| Compound | Symmetry | Case | Method | Calculated smallest direct gap [eV] |
|---|---|---|---|---|
| PtS2 | Pbca | 2D sheet, N = 2 layers | sX-LDA | 2.501 |